DFT results

With r²SCAN, we obtain for RbMnTc2O8 (P-3) a mean Bader charge (Rb) of 0.90 e, a mean Bader charge (Mn) of 1.69 e, a mean Bader charge (Tc) of 2.48 e and a mean Bader charge (O) of -0.94 e.